Q: What does LAK on r2SCAN geometries give for an O atom (bonded to 1 In, 2 Ga and 1 Zn; 3.93 Å from the defect) at interstitial H (charge -1; as H on metal; nearest metals In at 1.8 Å, Zn at 1.9 Å, Zn at 2.1 Å, Zn at 2.3 Å and In at 3.2 Å) in amorphous InGaZnO4 (cooled at 3 K/ps) (remark: such values missed their lab check; a learned potential made the glass; usually not the lowest form at this charge; includes a lasting rearrangement of the glass)?
A: The C_Q (e²qQ/h) of ¹⁷O is -3.14 MHz.